Computed values

## Al3P2Sb in P3m1, -2.4% [11-20] uniaxial strain
PBEsol results
theoretical band-gap energy: 0.00 eV

## Ru2NiAl3 in P-3m1, +3% isotropic strain within the (0001) plane
r2SCAN results
lattice strain perpendicular to the (0001) planes: -1.468 %

## NaCdCl3 in Pm-3m
HSE06@PBE results
theoretical minimum direct energy gap: 4.016 eV

## Y2Au2SO3 in Pm
PBEsol results
atomic volume: 17.5 Å³/atom

## InAuNiSn in P3m1
MACE-MPA-0 (machine-learned potential) results
Voigt–Reuss–Hill shear modulus: 30.34 GPa
Young's modulus (Voigt–Reuss–Hill average): 81.15 GPa
C11: 113.1 GPa
C12: 67.05 GPa
C13: 57.84 GPa
C33: 162.7 GPa

## Y2C3N6 in C2/m
PBEsol results
atomic volume: 12.5 Å³/atom

## Ca2SnSe4 in Pbam
r2SCAN results
remark: doubtful
direction-averaged hole mass mh (harmonic mean): 1.327 mₑ

## IrAl7 in Cmmm
PET-OMAD-S (machine-learned potential) results
K0: 113 GPa

## SrMg2H6 in P-31m, -2.25% biaxial (11-20) strain at constant perpendicular cell length
PET-MAD-S 1.6 (machine-learned potential) results
remark: without LO-TO splitting
ω_max(Γ): 1406 cm-1

## HfZr2CN2 in Imm2
r2SCAN results
a: 3.257 angstrom
b-axis length: 4.599 angstrom
cell parameter along the c axis: 9.800 angstrom
ρ: 9.071 g/cm³
mean nearest-neighbour distance: 2.288 angstrom

## VSi5C6 in P3m1
PET-OMat-S (machine-learned potential) results
formation enthalpy: -0.15 eV atom⁻¹

## HgO in R3m, at the lattice parameters of CdO
MS2 results
electronic density of states near the Fermi level (within about 0.2 eV): 0.099 states/eV per atom

## BaCrNiAs2 in I-4m2
LDA results
electronic density of states near the Fermi level (within about 0.2 eV): 0.600 states/eV per atom
near-EF spin polarization: 59.43 %
highest spin moment of any atom: 2.052 μ_B

## B20 NiSi
r2SCAN results
electronic density of states near the Fermi level (within about 0.2 eV): 0.311 states/eV per atom

## Ba2Pd3 in Immm
r2SCAN results
formation enthalpy: -0.60 eV atom⁻¹

## TiVTa2O8 in Imm2
r2SCAN results
mean V–neighbor distance (6 nearest neighbors): 2.052 angstrom